{"compound": "an O vacancy with added N near the interface of amorphous Al2O3 on amorphous InGaZnO4", "system": "1.5 Å into the amorphous InGaZnO4 from interface 1", "method": "TASK", "remark": "one site in one model; the glass itself may hold the carrier; the passivant doesn't stay bonded at the defect; the defect moves or rebonds away from this site; a nearby site is lower; a lower state of another sort isn't counted; its depth differs with its charge; the same calculation in HSE06 missed its lab check", "thermodynamic transition level ε(+4/+3) relative to the valence band maximum of amorphous InGaZnO4 [eV]": 0.70}
{"compound": "O vacancy with added H near the amorphous SiO2/amorphous InGaZnO4 interface (model 2)", "system": "at a depth of 3.4 Å in amorphous InGaZnO4 from interface 2", "method": "HSE06 hybrid DFT", "remark": "one site in one model; the glass itself may hold the carrier; the passivant doesn't stay bonded at the defect; includes a wider rearrangement of the stack; its depth differs with its charge; this method missed its lab check", "thermodynamic transition level ε(+3/+1) relative to the valence band maximum of amorphous InGaZnO4 [eV]": 2.15}